Calculated properties

compound & method & remark & result \\
\hline
non-crystalline HfO2-doped TiO2 (23 mol% HfO2) & r2SCAN+rVV10 & a learned potential made the glass & mean Z*_Hf 5.44 e; mean Z*_O -2.63 e; mean Z*_Ti 5.19 e \\
amorphous Si52La35Al13 oxide & r2SCAN+rVV10 & a learned potential made the glass & mean Z*_Al 2.76 e; mean Z*_La 3.98 e; mean Z*_O -1.94 e; mean Z*_Si 3.21 e \\
non-crystalline ZrO2-Al2O3-Y2O3 (molar ratio 67.5:19.9:12.6) & r2SCAN+rVV10 & a learned potential made the glass & mean Z*_Al 2.92 e; mean Z*_O -2.35 e; mean Z*_Y 3.86 e; mean Z*_Zr 4.90 e \\
non-crystalline ZnO-WO3-In2O3 (molar ratio 80.8:15.5:3.6) & r2SCAN+rVV10 & a learned potential made the glass & mean Z*_In 3.37 e; mean Z*_O -2.08 e; mean Z*_W 5.57 e; mean Z*_Zn 2.19 e \\